Computed values

r²SCAN gives one hydrogen atom at an oxygen vacancy site in amorphous InGaZnO4 with a low density of 4.75 g/cm³ (H attached to both Ga (1.63 Å) and In (2.15 Å), 2.79 Å from the closest O, charge state q = +1) (remark: a learned potential made the glass; this method's wavenumbers just missed their lab check) a highest hydrogen mode frequency, harmonic of 1645 cm-1 and a H Bader charge of -0.47 e.
r²SCAN on r²SCAN+rVV10 geometries predicts that an N atom (in C8H23HfN4; bonded to 2 C and Hf; one of 2 alike) of the adsorbed product of the step O-Hf(NEtMe)3* + Me2NNH2 → O-Hf(NEtMe)2(NHNMe2)* + HNEtMe (earlier: Hf(NEtMe)4 binds at O-H and loses NEtMe as HNEtMe) on α-cristobalite SiO2(101) slab with single (Q3) silanols at a coverage of 4.9 nm⁻² (0.61 nm⁻² coverage) (remark: the product may have lower forms) has a ground-state Bader charge of N of -1.29 e, a Bader charge on N in the core-hole state, including the charge of the hole of -1.20 e, a change in adsorbate Bader electron population from the ground state to the core-hole state (overestimates electron transfer) of 0.11 and a CLS_max − CLS_min for N 1s over like atoms (initial state) of 0.06 eV.